- gaseous Ta(OEt)5, name: pentaethoxotantalum: PBE0-D3(BJ)//ωB97X-D3(BJ) (remark: not checked against measurements) vertical ionization energy 8.99 eV, adiabatic ionization energy (AIE) 7.86 eV
- Co(0001) with adsorbed CoH(PF3): rev-vdW-DF2 (remark: a ligand is bound by another atom than usual; some starts fell apart, so it may be short-lived) q_ads (Bader) -0.20 e, change in work function due to adsorption of one adsorbate per 0.85 nm² -0.27 eV, highest unscaled harmonic adsorbate frequency ω_max 1043 cm^-1
- methylated a-SiO2 slab modeling SiOCH, bearing 2.8 Si-CH3 groups and 1.4 OH groups per nm², reaction O-H* + HBpin → O-B(pin)* + H2 (HBpin = pinacolborane), 1.45 nm² cell: rev-vdW-DF2//r²SCAN+rVV10 (remark: not checked against measurements; one patch of a glass that a learned potential made; the slab may have a lower form) ΔEr for forming the adsorbed products from the non-interacting reactants -1.26 eV, overall reaction energy, separated reactants to separated products -1.17 eV, desorption energy of the gaseous by-product 0.09 eV
- 4H-SiC(0001), with one OH on each top Si atom, etch step (*C)3Si(OH) + HF(g) → (*C)2SiF(OH) + *CH (HF breaking the Si-C back bond), 0.98 nm² cell: transition-state theory on RPBE//r²SCAN+rVV10 (remark: r2SCAN+rVV10 missed its lab check on barriers; on the hexagonally stacked one of this polytype's two terraces) base-10 logarithm of the reaction rate in s⁻¹ per unoccupied site, starting from the gaseous reactant at 1 Torr and 25 °C -60.2, base-10 logarithm of the reaction rate in s⁻¹ per unoccupied site, starting from the gaseous reactant at 1 Torr and 250 °C -33.4, base-10 logarithm of the reaction rate in s⁻¹ per unoccupied site, starting from the gaseous reactant at 1 Torr and 600 °C -19.1, log10 of the rate constant in s⁻¹ for passage from the adsorbed state through the TS at 25 °C -52.2
- diamond cubic elemental silicon [No. 227], interstitial cadmium atom, charge +1, spin 1/2, about Td symmetry, nucleus: Cd with 10 Si at 2.53 to 2.80 Å, part of the defect and with the most spin: PBEsol on HSE06 geometries (remark: this charge is never the stable one; probably depends on the cell's size; the isotropic part lacks core polarization) Fermi contact coupling constant of ¹¹¹Cd -3056 MHz, axial part (A∥ − a_iso)/2 of the cadmium-111 hyperfine interaction 0.00 MHz
- F⁺ fragment ion production via e⁻ + CF2Br → CFBr + F⁺ + 2e⁻ in the gas phase: PBE0-D3(BJ)//ωB97X-D3(BJ) (remark: not checked against measurements) thermochemical reaction threshold ΔE(0 K) 21.64 eV
- hydrogenated amorphous SiCN with 39 atomic percent hydrogen (simulated as Si36N22C28H54), reaction Si-CH3 + NH3 → Si-NH2 + CH4 of one molecule with one Si-CH3 bond, at one 1.87 Å bond picked as typical, with the attacked Si bonded to 2 N and 2 C, and the leaving C to 3 H and 1 Si at angles of 107°, 111° and 115° to the bond: r²SCAN on r²SCAN+rVV10 geometries (remark: barely checked against measurements; the glass is a bond-switching model; probably about 0.2 eV too low, to judge by coupled cluster on molecules) TS energy (relative to the isolated molecule and bare glass) 2.51 eV
- gas-phase dissociative electron attachment e⁻ + ZnEt(NCO) → ZnEt⁻ + NCO: PBE0-D3(BJ)//ωB97X-D3(BJ) (remark: not checked against measurements) thermochemical reaction threshold ΔE(0 K) 3.77 eV
- TiN(111), with a full layer of O in the places of the next N, and H on one O in three, Al atom (bonded to 3 C, and to O of the surface) of intact adsorbed AlEt3, coverage 1.08 per nm²: r²SCAN ΔSCF on r²SCAN+rVV10 geometries (remark: its lab check passed, but had no case like this; an idealized termination; its calibration, in a metal, may not carry over) binding energy of the Al 2p3/2 photoemission line (zero at the Fermi level, calibrated using one measured line) 72.62 eV
- HfF4(100), reaction Hf* + 4 F* + 3 H2(g) → Hf vacancy + HfH3F(g) + 3 HF(g) at a top Hf atom (originally bonded to 6 F), 1.52 nm² cell: RPBE//r²SCAN+rVV10 (remark: r2SCAN+rVV10 missed its lab check on which materials etch) overall reaction energy, normalized per atom removed 7.29 eV
- amorphous 2:1:1 indium-gallium-zinc oxide, Zn atom (bonded to 3 O; to 4 O without the defect; 1.80 Å from the defect) at an O vacancy (charge 0; the missing O was bonded to 1 In, 1 Ga and 2 Zn; nearest metals In at 1.5 Å, Ga at 1.8 Å, Zn at 1.8 Å, Zn at 2.8 Å and Ga at 3.7 Å): DFT (r2SCAN) (remark: such values missed their lab check; a learned potential made the glass) ⁶⁷Zn quadrupole coupling C_Q (eQV_zz/h) -18.5 MHz, η (EFG) 0.88
- gas-phase dissociative ionization e⁻ + CuCp(py) → Cu(py)⁺ + Cp + 2 e⁻, py: pyridine: B2GP-PLYP-D3(BJ)//ωB97X-D3(BJ) (remark: not checked against measurements) thermochemical reaction threshold ΔE(0 K) 8.82 eV